* orthorhombic CdMg2S2Se in Cmc2_1, #36, (100) surface, d_slab = 12.3 Å: r²SCAN+D4 (remark: doubtful: it includes the strain energy of another functional's geometry) surface energy 0.7 J/m²
* V4NiGa in Cmmm, (100) surface, 7.8 Å film: r²SCAN+SOC (remark: doubtful: it includes the strain energy of another functional's geometry) surface energy 2.5 J/m²
* cubic uranium trisilicide in Pm-3m, #221, (111) surface, d_slab = 11.5 Å: PET-MAD-S 1.6 (machine-learned potential) surface energy 1.5 J/m²
* tetragonal NbTa4C4 in I4/m, #87, (001) surface, d_slab = 4.4 Å: PET-OMat-S (machine-learned potential) surface energy 1.9 J/m²
* hexagonal Ti2Si in P6_3/mmc, #194, (10-10) surface, d_slab = 15.2 Å: DFT (r2SCAN) surface energy 2.5 J/m²
* chalcopyrite zinc germanium nitride, (110) surface, d_slab = 8.0 Å: hybrid DFT (HSE06) surface energy 1.9 J/m²
* RbSb2Se4 in P-1, (001) surface, 9.3 Å film: DFT (PBEsol) surface energy 0.2 J/m²
* tetragonal Ni3PtFeMn in P4mm, #99, (110) surface, d_slab = 3.7 Å: DFT (PBEsol) surface energy 2.3 J/m²
* orthorhombic Zr2Hf2CN in Cmmm, #65, (100) surface, d_slab = 15.1 Å: PET-OMat-S (machine-learned potential) surface energy 1.7 J/m²
* tetragonal CuScY in I4mm, #107, (110) surface, d_slab = 9.4 Å: DFT (r2SCAN) surface energy 1.1 J/m²
* monoclinic AuPtHf2 in P2_1/m, #11, (100) surface, d_slab = 10.2 Å: DFT (PBEsol) surface energy 1.8 J/m²
* orthorhombic CrW in Imma, #74, (001) surface, d_slab = 17.0 Å: DFT-LDA (remark: doubtful: it includes the strain energy of another functional's geometry) surface energy 3.5 J/m²